Computed values

Q: What does r2SCAN + T-matrix give for gold incorporated on the silicon sublattice in 4H-silicon carbide (space group P63mc, No. 186) (4H, Si(h) site, charge state -1, 2 unpaired electrons) (remark: not checked against measurements; the defect's scattering is probably a little low; a charged defect's resonance can depend on the cell's size; leaves out scattering by the defect's spin or reorientation; the force constants are rough; sensitive to a small gap between the defect's levels)?
A: The frequency of the lowest phonon-scattering resonance, sharp or broad, determined from scattering phase shifts is 2.3 THz.

Task: estimate the PBEsol (partly with r2SCAN force constants) + T-matrix result for gallium incorporated on the aluminum sublattice in corundum (alumina) (charge state -2, Ga relaxed off-center) (remark: not checked against measurements; the defect's scattering is probably a little low; a charged defect's resonance can depend on the cell's size).
Answer: frequency of the lowest phonon-scattering resonance, sharp or broad, determined from scattering phase shifts 3.1 THz